First-principles data

- CoCuSi4 (space group R-3m), (11-20) surface, 5.8 Å film: BLYP work function φ 4.47 eV
- triclinic Ga<sub>4</sub>Al<sub>2</sub>P<sub>3</sub>As<sub>3</sub> (space group P1, #1): GFN1-xTB (tight binding) B<sub>0</sub> 60 GPa
- delafossite CuLaO<sub>2</sub>(11-20) surface, d<sub>slab</sub> = 3.9 Å: PBE VBM depth below vacuum 4.15 eV
- NiHgAl4 (space group R-3m): LDA (remark: doubtful: it includes the strain energy of another functional's geometry) ΔH<sub>f</sub> -0.33 eV per atom
- rhombohedral AlInO<sub>3</sub> (space group R32, #155): SevenNet-0 (machine-learned potential) atomic volume 10.9 A^3/atom
- trigonal CuCo<sub>2</sub>Ta(11-20) surface (space group P3m1, #156), d<sub>slab</sub> = 4.0 Å: PET-OMat-S (machine-learned potential) surface energy 1.87 J m⁻²
- B1 BaS(110) surface, d<sub>slab</sub> = 9.1 Å: PBE average distance from each atom to its closest neighbor 3.043 Å, film thickness t from the outermost nuclear positions 6.562 Å, shortest interatomic distance 3.035 Å
- orthorhombic perovskite HfSrO<sub>3</sub> (space group Pnma, #62), point defect V<sub>Hf</sub><sup>0</sup>, periodic cell with 40 atoms: r²SCAN mean radial shift ⟨Δr⟩ of the defect's first neighbours (negative if inward) 0.105 Å, largest host-atom relaxation distance 0.354 Å
- TiS2 (space group P-3m1), neutral Ti vacancy, 27-atom cell, S-rich: LDA (remark: doubtful: it includes the strain energy of another functional's geometry) defect formation enthalpy ΔH<sub>f</sub> 2.67 eV
- In2Ga2AlP5 (space group Cm), (010) surface, 4.0 Å film: PBEsol theoretical minimum direct band gap 1.991 eV
- monoclinic WHfO<sub>5</sub> (space group Cc, #9): PBE (remark: doubtful) effective mass of electrons 1.27 mₑ
- monoclinic GeHf<sub>2</sub>O<sub>6</sub> (space group C2, #5): r²SCAN theoretical band-gap energy 4.69 eV
- bcc Fe(001) surface, d<sub>slab</sub> = 12.7 Å: MEAM (force field) surface energy 2.51 J m⁻²; vs lab value: Fe (bcc, Im-3m): mean surface energy 2.1 J/m²
- orthorhombic ZnHgCu<sub>2</sub> (space group Pmmm, #47): PBEsol density of electronic states g(E) within roughly 0.2 eV on either side of the Fermi level 0.244 states/eV per atom, Fermi velocity averaged over the Fermi surface 11.78 10⁵ m/s
- rhombohedral Ge<sub>3</sub>Si (space group R3m, #160), point defect Ga<sub>Ge</sub> (next to 1 Ge and 3 Si), on 1 of 21 sublattice sites: r²SCAN a 3.958 Å, c-axis length 19.51 Å, ⟨d<sub>NN</sub>⟩ (dopant site, 4-fold coordination) 2.412 Å, volume change per atom 0.128 %
- orthorhombic Nb<sub>2</sub>AsP(010) surface (space group Imm2, #44), d<sub>slab</sub> = 5.1 Å: PBE surface energy 2.49 J m⁻²
- cubic InNaCs<sub>2</sub>Cl<sub>6</sub>(110) surface (space group Fm-3m, #225), d<sub>slab</sub> = 11.1 Å: HSE06@PBE CBM depth below vacuum 3.51 eV
- monoclinic AlGa<sub>2</sub>InSb<sub>4</sub> (space group Cm, #8): SevenNet-l3i5+D3(BJ) (machine-learned potential) longitudinal wave velocity of the polycrystalline aggregate 3.481 km s⁻¹, polycrystalline transverse sound velocity 1.725 km s⁻¹, elastic Debye temperature θ<sub>D</sub> 185.7 K
- orthorhombic FeCo (space group Cmmm, #65): PBE a 2.835 Å, b-axis length 4.053 Å, c-axis length 4.012 Å, mass density 8.266 g/cc, average distance from each atom to its closest neighbor 2.457 Å, shortest interatomic distance 2.457 Å; vs lab value: FeCo (wairauite, Pm-3m): density 8.2 g/cm³
- cubic NiNaKF<sub>6</sub> (space group F-43m, #216): PET-MAD-S 1.6 (machine-learned potential) B<sub>0</sub> 29 GPa
- trigonal MoWTa(11-20) surface (space group P3m1, #156), d<sub>slab</sub> = 9.1 Å: PBE density of electronic states g(E) within roughly 0.2 eV on either side of the Fermi level 0.730 states/eV per atom
- TiSi<sub>2</sub>, (001) surface slab, ~7 Å thick, outermost Si replaced by Ni: PBE density of electronic states g(E) within roughly 0.2 eV on either side of the Fermi level 1.074 states/eV per atom
- tetragonal TlCsClI(110) surface (space group P4mm, #99), d<sub>slab</sub> = 6.8 Å: LDA (remark: doubtful: it includes the strain energy of another functional's geometry) surface energy 0.12 J m⁻²
- Al6AsP2Sb3 (space group P31m): SevenNet-0+D3(BJ) (machine-learned potential) ΔH<sub>f</sub> -0.26 eV per atom